We ran revTPSS on Al₂Ga₂Zn₂Au₃Pd₃ [No. 164] and found that its density is 11.50 g/cm³ and its states at Fermi level is 0.25 per eV per atom.
We ran r2SCAN on SnCa₂O₄ [No. 62] and found that its density is 4.01 g/cm³ and its cohesive energy is 5.29 eV/atom.
We ran r2SCAN on Al₂Ni₃Si [No. 164] and found that its density is 6.29 g/cm³, its energy above competing phases is 22 meV/atom, its cohesive energy is 4.89 eV/atom and its states at Fermi level is 0.30 per eV per atom.
We ran r2SCAN on IrPt3Si2 [Pmn21] and found that its density is 15.25 g/cm³, its energy above competing phases is -34 meV/atom, its cohesive energy is 6.37 eV/atom and its states at Fermi level is 0.16 per eV per atom.
When Ga₂TlNi₅ [No. 139] is calculated with r2SCAN, the density is 9.64 g/cm³, the energy above competing phases is 150 meV/atom, the cohesive energy is 3.99 eV/atom and the states at Fermi level is 0.48 per eV per atom.
We ran PBEsol on Zr₂Hf₄N₅ [No. 12] and found that its density is 11.61 g/cm³, its energy above competing phases is 13 meV/atom and its states at Fermi level is 0.40 per eV per atom.
When OsSi₂ [No. 64] is calculated with r2SCAN, the density is 9.66 g/cm³, the energy above competing phases is -105 meV/atom and the cohesive energy is 6.27 eV/atom. Measurements on it find a density of 9.66 g/cm³ (orthorhombic, X-ray density, X-ray diffraction).
We ran r²SCAN+rVV10 on RbSn₂CN₃H₆Br₆ [No. 146] and found that its density is 3.42 g/cm³, its energy above competing phases is 36 meV/atom and its cohesive energy is 3.48 eV/atom.
When NbTa₁₁GaBi₃O₃₆ [No. 1] is calculated with r²SCANh, the density is 8.68 g/cm³ and the energy above competing phases is 64 meV/atom.
When GaHg₃F₆ [No. 166] is calculated with r²SCAN+rVV10, the density is 7.49 g/cm³, the energy above competing phases is 128 meV/atom and the cohesive energy is 2.93 eV/atom.
We ran r2SCAN on YCaSiO₃N [No. 62] and found that its density is 3.69 g/cm³, its energy above competing phases is 119 meV/atom and its cohesive energy is 6.34 eV/atom.
We ran r2SCAN on Ga₃O₄F [No. 58] and found that its density is 4.75 g/cm³ and its cohesive energy is 4.69 eV/atom.
When Li₃RbCs₃Te₃ [No. 129] is calculated with PBEsol, the density is 3.78 g/cm³, the energy above competing phases is 31 meV/atom and the states at Fermi level is 0.13 per eV per atom.
When Mo₅Hf₃Si₄ [No. 6] is calculated with r2SCAN, the density is 9.76 g/cm³, the cohesive energy is 6.09 eV/atom and the states at Fermi level is 0.531 per eV per atom.
When TlLu₂B₃ [No. 164] is calculated with r²SCAN+rVV10, the density is 11.22 g/cm³, the energy above competing phases is 68 meV/atom, the cohesive energy is 5.67 eV/atom and the states at Fermi level is 0.41 per eV per atom.
When AlMgSbTe [No. 31] is calculated with r²SCAN+rVV10, the density is 4.00 g/cm³, the energy above competing phases is 49 meV/atom and the cohesive energy is 3.30 eV/atom.
When CsLiB2C14 [Pmmm] is calculated with LDA, the density is 2.64 g/cm³, the energy above competing phases is 32 meV/atom and the states at Fermi level is 0.03 per eV per atom.
We ran rev-vdW-DF2 on ZnIBr [Pmmn] and found that its density is 4.67 g/cm³ and its energy above competing phases is 11 meV/atom.
When WCaO₄ [No. 36] (no spin) is calculated with r2SCAN, the density is 6.20 g/cm³ and the cohesive energy is 6.34 eV/atom. In experiments on WCaO4 (scheelite, I41/a), the density is 6.115 g/cm³ (X-ray).
We ran HSE06 on BiTb₃O₆ [No. 206] and found that its density is 8.31 g/cm³ and its energy above competing phases is 41 meV/atom.
We ran r2SCAN on Mo₅TaN₉ [No. 8] and found that its density is 7.92 g/cm³, its energy above competing phases is -8 meV/atom, its cohesive energy is 5.94 eV/atom and its states at Fermi level is 0.16 per eV per atom.
We ran r²SCAN+U on RhMnSm₂O₆ [No. 2] and found that its density is 7.82 g/cm³.
When Mo2RuB2 [P4/mbm] is calculated with r2SCAN, the density is 9.44 g/cm³, the energy above competing phases is 91 meV/atom, the cohesive energy is 6.30 eV/atom and the states at Fermi level is 0.54 per eV per atom.
When Cs2WO(O2)F4 [P1] is calculated with r²SCAN+rVV10, the density is 5.34 g/cm³, the energy above competing phases is 73 meV/atom and the cohesive energy is 4.79 eV/atom.
When BiHf2Ti9O24 [P2] is calculated with HSE06, the density is 5.88 g/cm³ and the energy above competing phases is 61 meV/atom.
When PrIrTe [F-43m] is calculated with r²SCAN+rVV10, the density is 10.24 g/cm³ and the energy above competing phases is 307 meV/atom.
When W₂Ti₇C₆Sb₂ [No. 12] is calculated with PBEsol, the density is 7.61 g/cm³, the energy above competing phases is 65 meV/atom and the states at Fermi level is 0.45 per eV per atom.
When TaZr₃N₄ [No. 123] is calculated with PBEsol, the density is 9.28 g/cm³, the energy above competing phases is 83 meV/atom and the states at Fermi level is 0.35 per eV per atom.
When Sc₂LiTe₄ [No. 12] is calculated with r²SCAN+rVV10, the density is 5.14 g/cm³, the energy above competing phases is 56 meV/atom, the cohesive energy is 4.10 eV/atom and the states at Fermi level is 0.32 per eV per atom.
We ran r2SCAN on AlGaLa₂O₆ [No. 12] and found that its density is 6.89 g/cm³ and its cohesive energy is 6.42 eV/atom.
We ran r2SCAN on RhW [No. 51] and found that its density is 16.30 g/cm³, its energy above competing phases is 56 meV/atom, its cohesive energy is 6.84 eV/atom and its states at Fermi level is 0.69 per eV per atom.
We ran r²SCAN+rVV10 on ZnLi₄Ge₂Te₃S₄ [No. 9] and found that its density is 3.76 g/cm³, its energy above competing phases is 29 meV/atom and its cohesive energy is 3.41 eV/atom.